Formula, Space group, Case, Theory, Remark, Result
gas-phase reaction AlMe2Et → AlMeEt + Me, -, -, ωB97M(2)//PBE0-D3(BJ), not checked against measurements, bond dissociation enthalpy at 298 K 351.0 kJ/mol
"aqueous conversion of [Cd(C2H3O2)(H2O)6]⁺ (pentagonal bipyramidal, singlet, ligand bound by 1 carboxyl O) to [Cd(C2H3O2)(H2O)5]⁺ (octahedral, singlet, ligand bound by 1 carboxyl O)", -, "balanced by liquid water; ligand, in any protonation state: acetate", ωB97M-V/SMD//B3LYP-D4 with no outer waters, not checked against measurements, ΔG°(25 °C) -12.8 kJ/mol
bare (110) face of RuAl, -, "surface Ru atom (bonded to 6 Al and 4 Ru, and to 2 O and Ru of the adsorbate; 0.1 Å above the adsorbate-free surface's top heavy atom; one of 2 alike) beside intact adsorbed RuO4, coverage 1.00 × 10¹⁴ cm⁻²", r2SCAN ΔSCF on r2SCAN+rVV10 geometries, "its lab check passed, but had no case like this; partly dissociated, with a bond stretched by over 18%; at best metastable, as a reacted form is lower", ΔBE(Ru 3d5/2) vs. the substrate peak 0.80 eV; initial-state contribution to the Ru 3d5/2 core-level shift relative to the substrate peak 0.99 eV; final-state term of ΔEB(Ru 3d5/2) relative to the substrate peak -0.19 eV
Ru2Al3, I4/mmm, "Ni on Al's site, the 2a Al site", DFT-PBEsol, not checked against measurements, "formation energy relative to the most stable Ni site in the extreme Ru-rich limit, where a native defect has zero formation energy 0.28 eV; formation energy relative to the most stable Ni site in the extreme Al-rich limit, where a native defect has zero formation energy 2.98 eV; formation energy relative to the most stable Ni site, at the midpoint of the chemical potential range 1.17 eV"
Nb5GaSn2, I4/mcm, structure optimized with r2SCAN, LAK, -, "ρ₀λ product along a (constant mean free path approximation) 27.7 ×10⁻¹⁶ Ω m²; ρ₀λ product along c (constant mean free path approximation) 15.6 ×10⁻¹⁶ Ω m²; resistivity scaling figure of merit ρλ (constant-λ approximation, from orientation-averaged σ) 22.0 ×10⁻¹⁶ Ω m²"
the reaction SiH3Cl* → SiH3* + Cl* on Si-terminated tetragonal MoSi2(112), -, -, harmonic transition-state theory on r2SCAN+rVV10//rev-vdW-DF2, the same calculation in rev-vdW-DF2 missed its lab check on barriers, "log10 k_fwd (s⁻¹) at 200 °C 7.2; log10 k_fwd (s⁻¹) at 300 °C 7.9; log10 k_fwd (s⁻¹) at 400 °C 8.4; log10 kb (s⁻¹ per site, unit coverages) at 300 °C -3.5; log₁₀ of the surface reaction probability per collision from the gas phase at 300 °C -4.3"
(110) surface of niobium carrying 7.3 F per nm² on the terrace, -, "etch step *NbO + *F → NbOF(g) (the Nb is an adatom, and takes F from the terrace), 1.23 nm² surface cell", RPBE//r2SCAN+rVV10, not checked against measurements; its electronic state is in doubt; the open-shell product is less sure, ΔE_rxn including desorption of the products 3.24 eV
a-Si3N4 with 4.3 NH2/nm² and 4.3 NH/nm², -, "reaction [C5H7O2]* + WF6 → F* + [C5H7O2]WF5 at a full inhibitor layer of acetylacetone (enol) (bound by Hacac + NH2* → C5H7O2* + NH3; 3.4 per nm²), 1.16 nm² supercell", HSE06-D3(BJ)//r2SCAN+rVV10, not checked against measurements; a higher saddle may lie on the way; an unconfirmed saddle; its edge-sharing tetrahedra may be unusually reactive; one patch of a glass that a learned potential made; the slab has a lower form, transition-state energy referenced to the reactants at infinite separation 3.06 eV; energy barrier with respect to the adsorbed state 3.40 eV